Task: estimate the DFT-r2SCAN result for a Ga atom (bonded to 5 O; to 4 O without the defect; 3.44 Å from the defect) at interstitial H (charge -1; as H on metal; nearest metals Ga at 1.5 Å, Ga at 2.5 Å, Ga at 2.8 Å, Ga at 3.0 Å and Ga at 3.2 Å) in amorphous Ga2O3 (remark: such values missed their lab check; a learned potential made the glass; usually not the lowest form at this charge; includes a lasting rearrangement of the glass).
Answer: NQCC C_Q for Ga-71 17.5 MHz and EFG asymmetry parameter η 0.65

Task: estimate the LAK on r2SCAN geometries result for a Ga atom (bonded to 4 O; 3.68 Å from the defect) at an O vacancy (charge +2; the missing O was bonded to 2 Ga and 1 Zn; nearest metals Ga at 3.0 Å, Zn at 3.0 Å, Ga at 3.0 Å, Ga at 3.0 Å and Ga at 3.7 Å) in amorphous Ga-Zn mixed oxide with a molar Ga-to-Zn ratio of 1:1 (remark: such values missed their lab check; a learned potential made the glass; includes a lasting rearrangement of the glass).
Answer: NQCC C_Q for Ga-71 -16.4 MHz

Task: estimate the HSE06 on r2SCAN geometries result for a Ga atom (bonded to 4 O; 3.15 Å from the defect) at interstitial H (charge -1; as H on metal; nearest metals Ga at 1.8 Å, In at 2.0 Å, In at 2.7 Å, Ga at 3.2 Å and In at 3.4 Å) in amorphous In-Ga mixed oxide with a molar In-to-Ga ratio of 1:2 (remark: such values missed their lab check; a learned potential made the glass; usually not the lowest form at this charge).
Answer: NQCC C_Q for Ga-71 25.6 MHz

Q: What does LAK on r2SCAN geometries give for a Ga atom (bonded to 4 O; 3.95 Å from the defect) at interstitial H (charge -1; as a hydroxyl; nearest metals Ga at 2.4 Å, In at 2.8 Å, Zn at 2.9 Å, Zn at 3.0 Å and Ga at 3.6 Å) in amorphous phase of In-Ga-Zn-O with 3:2:1 cation stoichiometry (remark: such values missed their lab check; a learned potential made the glass; it may ionize in a larger cell; metals trap two of the electrons, and in HSE06 such forms are almost never as stable as charge +1; includes a lasting rearrangement of the glass)?
A: The NQCC C_Q for Ga-71 is 9.4 MHz.

Task: estimate the DFT-r2SCAN result for a Ga atom (bonded to 5 O; 3.92 Å from the defect) at an O vacancy (charge +2; the missing O was bonded to 2 Ga and 1 Zn; nearest metals Ga at 2.1 Å, Ga at 2.5 Å, Zn at 2.6 Å, Ga at 2.9 Å and Ga at 3.3 Å) in amorphous Ga-Zn oxide (Ga:Zn = 5:1) (remark: such values missed their lab check; a learned potential made the glass; includes a lasting rearrangement of the glass; the sign means little, as η is near 1).
Answer: NQCC C_Q for Ga-71 7.9 MHz and EFG asymmetry parameter η 0.95

Task: estimate the HSE06 on r2SCAN geometries result for a Ga atom (neighbours O at 1.92, 2.00, 2.02 and 2.04 Å; H at 1.60 Å; nearest metal Ga at 2.91 Å; 1.6 Å from the defect) at an O vacancy holding one H (charge +1; as H on metal; the missing O was bonded to 1 In and 2 Ga; nearest metals Ga at 2.1 Å, In at 2.5 Å, Ga at 2.6 Å, Ga at 3.2 Å and Ga at 3.4 Å) in amorphous phase of In-Ga-Zn-O with 1:4:1 cation stoichiometry (remark: such values missed their lab check; a learned potential made the glass; the sign means little, as η is near 1).
Answer: NQCC C_Q for Ga-71 -11.7 MHz and EFG asymmetry parameter η 0.87

Task: estimate the HSE06 on r2SCAN geometries result for a Ga atom (bonded to 4 O at 1.81 to 1.88 Å) in amorphous In-Ga mixed oxide with a molar In-to-Ga ratio of 1:1 (defect-free quenched configuration #5) (remark: such values missed their lab check; a learned potential made the glass; the sign means little, as η is near 1).
Answer: NQCC C_Q for Ga-71 14.2 MHz

Task: estimate the LAK on r2SCAN geometries result for a Ga atom (bonded to 4 O; 3.18 Å from the defect) at an O vacancy holding two H (charge +2; as one H on metal and a hydroxyl; the missing O was bonded to 2 Ga and 1 Zn; nearest metals Ga at 1.8 Å, Ga at 1.9 Å, Zn at 3.2 Å, Ga at 3.4 Å and Ga at 3.5 Å) in amorphous Ga-Zn mixed oxide with a molar Ga-to-Zn ratio of 2:1 (remark: such values missed their lab check; a learned potential made the glass).
Answer: NQCC C_Q for Ga-71 23.1 MHz

Q: What does HSE06 on r2SCAN geometries give for a Ga atom (bonded to 5 O; 3.45 Å from the defect) at an O vacancy holding one H (charge -1; as H on metal; the missing O was bonded to 1 In and 2 Ga; nearest metals In at 1.8 Å, Ga at 2.0 Å, Ga at 2.2 Å, Ga at 3.3 Å and Ga at 3.5 Å) in amorphous In-Ga oxide (In:Ga = 1:5) (remark: such values missed their lab check; a learned potential made the glass; metals trap two of the electrons, and in HSE06 such forms are almost never as stable as charge +1)?
A: The NQCC C_Q for Ga-71 is 16.3 MHz.

Q: What does LAK on r2SCAN geometries give for a Ga atom (bonded to 4 O; 3.98 Å from the defect) at an O vacancy (charge 0; the missing O was bonded to 2 In and 2 Ga; nearest metals Ga at 1.6 Å, In at 2.0 Å, In at 2.2 Å, Ga at 2.2 Å and Zn at 3.5 Å) in amorphous phase of In-Ga-Zn-O with 2:3:1 cation stoichiometry (remark: such values missed their lab check; a learned potential made the glass)?
A: The NQCC C_Q for Ga-71 is 19.4 MHz.

Q: What does LAK on r2SCAN geometries give for a Ga atom (bonded to 4 O; 3.51 Å from the defect) at interstitial H (charge -1; as a hydroxyl; nearest metals Zn at 2.3 Å, In at 2.4 Å, In at 2.5 Å, In at 3.0 Å and In at 3.2 Å) in amorphous phase of In-Ga-Zn-O with 3:1:1 cation stoichiometry (remark: such values missed their lab check; a learned potential made the glass; it may ionize in a larger cell; metals trap two of the electrons, and in HSE06 such forms are almost never as stable as charge +1)?
A: The NQCC C_Q for Ga-71 is 26.8 MHz.